DFT results

| formula | system | theory | remark | energy with respect to surface-adsorbed N [eV] |
|---|---|---|---|---|
| N absorbed interstitially just under the Al-terminated Al3Ta(110) surface | N coverage 4.3 atoms/nm² (3 per cell), most weakly bound atom at its most stable subsurface site within 2.15 Å of the surface, the rest staying adsorbed | r2SCAN+rVV10 on rescaled rev-vdW-DF2 geometries | the same calculation in rev-vdW-DF2 missed its lab check on pure metals | 0.08 |
| subsurface interstitial N under the Si/Ti-terminated TiSi(210) surface | axes b < c < a, the most weakly bound atom of an adsorbed layer of 5.1 N atoms/nm² (5 per cell), with the others left on the surface, most stable site up to 2.15 Å deep | RPBE on rescaled rev-vdW-DF2 geometries | the same calculation in rev-vdW-DF2 missed its lab check on pure metals | 0.34 |
| subsurface interstitial N under the Sc-terminated ScSi(010) surface | axes c < a < b, the most weakly bound atom of an adsorbed layer of 5.2 N atoms/nm² (3 per cell), with the others left on the surface, most stable site 2.15 to 4.3 Å deep | RPBE on rescaled rev-vdW-DF2 geometries | the same calculation in rev-vdW-DF2 missed its lab check on pure metals | -0.01 |